DFT results

Calculations on In2MgSe2Te2 (#5) with HSE yield an average of the 4 shortest interatomic distances from the In site of 2.704 Å.